At the BLYP level, the (110) facet of MgRh$_{5}$Zn$_{4}$ (P4/mmm, no. 123) (8.5 Å thick film) (remark: doubtful: it includes the strain energy of another functional's geometry) shows a surface energy of 1.24 J/m^2.
At the DFT-r2SCAN level, Ba9In4 (I4/m) shows a formation energy of -0.40 eV/atom.
At the SOGGA level, PdPtGe (P4/nmm) shows a DOS near E$_{F}$ (about ±0.4 eV) of 0.182 states/eV per atom.
According to SevenNet-0 (machine-learned potential), Ca$_{2}$Mg$_{2}$SiGe (Imma, no. 74) has a polycrystalline shear modulus in the Voigt-Reuss-Hill approximation of 18.68 GPa, a VRH Young's modulus of 49.86 GPa, a maximum zone-centre vibrational frequency of the computational cell of 259.8 cm-1, a formation energy referenced to the P4/nmm phases of CaMgGe and CaMgSi of 1.004 meV atom⁻¹, a ν$_{H}$ of 0.334 and a longitudinal sound speed in the polycrystalline material of 5.283 km/s.
At the PET-OMat-S+D3(BJ) (machine-learned potential) level, WMo$_{2}$Se$_{3}$Te$_{3}$ (Cm, no. 8) shows a formation energy of -0.41 eV/atom.
At the r²SCAN+rVV10 level, a neutral vanadium self-interstitial in Ag$_{3}$Mn$_{3}$VSe$_{8}$ (R$\bar{3}$m, no. 166) (30-atom simulation cell, with respect to the elemental phases) (remark: doubtful: it includes the strain energy of another functional's geometry) shows a formation enthalpy of -1.52 eV.
According to r²SCAN+SOC, substitutional Zn on the Ga site (5-fold site) in ScPdGa$_{4}$ (P2$_{1}$/m, no. 11) (substitution level 1/16) has a DOS near E$_{F}$ (about ±0.4 eV) of 0.282 states/eV per atom.
At the optPBE-vdW level, a (10-10) film of Pd2AuCuSn4 (about 11 Å thick, with In for the outermost Sn) (remark: doubtful) shows a DOS near E$_{F}$ (about ±0.2 eV) of 0.388 states/eV per atom.
At the DFT-HSE06 level, InSiCN (P3m1, no. 156) shows a V/N of 12.5 Å3/atom.
According to DFT-PBEsol, the (11$\bar{2}$0) facet of NiCu$_{4}$Al$_{2}$ (R3m, no. 160) (5.3 Å thick film) has an E$_{vac}$ − E$_{F}$ of 4.25 eV.
At the DFT-PBEsol level, the (001) facet of Sc$_{5}$Co$_{2}$ (C2/c, no. 15) (6.3 Å thick film) shows a calculated bandgap energy of 0.00 eV.
According to r²SCAN+SOC, a neutral H interstitial in TiHf$_{5}$C$_{5}$N (P2/m, no. 10) (supercell size: 24 atoms) has a DOS near E$_{F}$ (about ±0.4 eV) of 0.163 states/eV per atom.
According to DFT-HSE06, substitutional Ge on the In site in YScInN$_{3}$ (Pmmn, no. 59) (substitution level 1/8) (remark: doubtful: it includes the strain energy of another functional's geometry) has a ΔE$_{sub}$ of 1.81 eV.
According to DD-RSH-CAM, substitutional Au on the Sn site in 2H-SnS$_{2}$ (substitution level 1/9) has a calculated energy gap between occupied and unoccupied states of 0.000 eV.
At the DFT-HSE06 level, SnGe$_{9}$Si$_{6}$ (R3m, no. 160) shows a calculated largest spacing between adjacent energy levels near the Fermi level of 0.818 eV and a calculated energy gap between occupied and unoccupied states of 0.818 eV.
According to PET-MAD-S 1.6 (machine-learned potential), substitutional Cu on the Pd site in CaMg$_{8}$Pd$_{4}$ (C2/m, no. 12) (substitution level 1/8) has a ΔE$_{sub}$ of 1.30 eV.
According to DFT-r2SCAN, the (100) facet of ZrAuCu (I4mm, no. 107) (6.8 Å thick film) has a mean nearest-neighbour (NN) spacing of 2.689 Å, a z$_{max}$ − z$_{min}$ of the slab's atomic positions of 5.127 Å and a separation of the closest pair of atoms of 2.652 Å.
According to r²SCAN+rVV10, substitutional Si on the Ni site (site 1 of 2) in trilayer nickelate La$_{4}$Ni$_{3}$O$_{8}$ (substitution level 1/6) has a DOS near E$_{F}$ (about ±0.4 eV) of 0.095 states/eV per atom, a degree of spin polarisation around E$_{F}$ of -0.53 %, a net magnetic moment of the simulation cell (spin only) of 5.368 μ_B and a highest spin moment of any atom of 1.273 μ_B.
According to DFT-HSE06, substitutional Cu on the Ni site in ZrNiSi$_{2}$ (Cmcm, no. 63) (substitution level 1/8) has a DOS near E$_{F}$ (about ±0.4 eV) of 0.211 states/eV per atom.
At the SevenNet-l3i5 (machine-learned potential) level, the (11$\bar{2}$0) facet of KPbP (P6$_{3}$mc, no. 186) (8.3 Å thick film) shows a surface energy of 0.31 J/m^2.
At the DFT-PBEsol level, the (100) facet of LaMnSi (P4/nmm, no. 129) (8.0 Å thick film) shows a surface energy of 1.32 J/m^2.
According to DFT-PBEsol, substitutional Zn on the Si site (site 2 of 3) in beta′-Mg$_{9}$Si$_{5}$ (substitution level 1/10) has a DOS near E$_{F}$ (about ±0.4 eV) of 0.235 states/eV per atom.
At the OFR2 level, substitutional C on the As site in Al$_{4}$N$_{2}$PAs (P3m1, no. 156) (substitution level 1/4) shows a DOS near E$_{F}$ (about ±0.4 eV) of 0.098 states/eV per atom.
At the DFT-PBEsol level, Fe$_{4}$Co$_{3}$Ni (R$\bar{3}$m, no. 166) shows a DOS near E$_{F}$ (about ±0.4 eV) of 0.992 states/eV per atom, a degree of spin polarisation around E$_{F}$ of -67.63 % and a highest spin moment of any atom of 2.743 μ_B.
At the DFT-PBEsol level, Ag$_{5}$Cu (P$\bar{3}$m1, no. 164) shows a DOS near E$_{F}$ (about ±0.2 eV) of 0.271 states/eV per atom.
According to DFT-HSE06, YMoN3 (P21/m) has an orientationally averaged effective hole mass (harmonic average) of 0.721 mₑ.
At the DFT-r2SCAN level, substitutional Sn on the Sb site (site 4 of 4) in In$_{5}$GaAs$_{2}$Sb$_{4}$ (Pm, no. 6) (substitution level 1/8) shows a DOS near E$_{F}$ (about ±0.4 eV) of 0.467 states/eV per atom.
At the DFT-HSE06 level, SnGe$_{4}$ (I4$_{1}$/a, no. 88) (remark: doubtful) shows a calculated bandgap energy of 0.32 eV.
At the BEEF-vdW level, the (110) facet of TiNbCN (I4$_{1}$md, no. 109) (4.6 Å thick film) (remark: doubtful: it includes the strain energy of another functional's geometry) shows a surface energy of 3.04 J/m^2.
According to DFT-PBEsol, Hf2IrRhAs2 (P-4m2) has a V/N of 18.3 Å3/atom.
According to DFT-r2SCAN, the (100) facet of AgCu$_{9}$ (Cmmm, no. 65) (7.3 Å thick film) has a mean nearest-neighbour (NN) spacing of 2.486 Å, a z$_{max}$ − z$_{min}$ of the slab's atomic positions of 6.002 Å and a separation of the closest pair of atoms of 2.443 Å.
At the DFT-HSE06 level, V3Ga2N (P4132) shows a DOS near E$_{F}$ (about ±0.4 eV) of 0.392 states/eV per atom.